Calculated properties

- amorphous In-Zn mixed oxide with a molar In-to-Zn ratio of 1:1, In atom (with a share of the trapped electrons; neighbours O at 2.06, 2.20, 2.43 and 2.46 Å; nearest metal Zn at 2.79 Å; 1.67 Å from the defect) at an O vacancy (charge 0; the missing O was bonded to 1 In and 3 Zn; nearest metals In at 1.7 Å, Zn at 1.7 Å, Zn at 1.7 Å, Zn at 2.6 Å and Zn at 3.3 Å): LAK ΔSCF on r²SCAN geometries (remark: not checked against measurements; a learned potential made the glass) In 3d binding energy relative to the average for indium in the defect-free film -0.09 eV